First-principles data

monoclinic TaW3Mo3N7 (Cm), Nb-for-Mo substitution (site 1 of 3), site fraction 1/9 by HSE06 -> substitution energy E_sub -2.21 eV
trigonal Y3PdAg2 (P-3m1), Cd-for-Pd substitution, site fraction 1/6 by PBEsol -> substitution energy E_sub 0.88 eV
InGa3As3Sb (P3m1), Si substituting for Ga (next to 1 As and 3 Sb), 1 in 12 by HSE06 (remark: doubtful: it includes the strain energy of another functional's geometry) -> substitution energy E_sub 1.42 eV
CuAl2-type dichromium boride, Ga-for-B substitution, site fraction 1/8 by optB88-vdW (remark: doubtful: it includes the strain energy of another functional's geometry) -> substitution energy E_sub 3.17 eV
rhombohedral MnCr2TiSe6 (R3), Zn-for-Cr substitution (site 1 of 2), site fraction 1/6 by PET-OMat-S (machine-learned potential) -> substitution energy E_sub 0.34 eV
rhombohedral Hf2AsP (R3m), Sc-for-Hf substitution (site 2 of 2), site fraction 1/26 by HSE06 -> substitution energy E_sub -0.31 eV
monoclinic Ag2SnSbTe4 (P2/m), Bi-for-Sb substitution, site fraction 1/4 by PBEsol -> substitution energy E_sub -0.17 eV
tetragonal TiZnIn2 (P4/mmm), Cu-for-Zn substitution, site fraction 1/8 by LDA (remark: doubtful: it includes the strain energy of another functional's geometry) -> substitution energy E_sub 0.00 eV
tetragonal Sc6ZrSe8 (I4/mmm), Te-for-Se substitution (6-fold site), site fraction 1/16 by AM05 (remark: doubtful: it includes the strain energy of another functional's geometry) -> substitution energy E_sub 1.36 eV
rhombohedral Sr3BiO6 (R-3), Fe-for-Bi substitution, site fraction 1/4 by vdW-DF-C09 (remark: doubtful: it includes the strain energy of another functional's geometry) -> substitution energy E_sub -1.68 eV
trigonal Hf6PtSe2 (P31m), S-for-Se substitution, site fraction 1/12 by HSE06 (remark: doubtful: it includes the strain energy of another functional's geometry) -> substitution energy E_sub -0.10 eV
enargite (Cu3AsS4), Mo-for-As substitution, site fraction 1/4 by HSE06 (remark: doubtful: it includes the strain energy of another functional's geometry) -> substitution energy E_sub -0.17 eV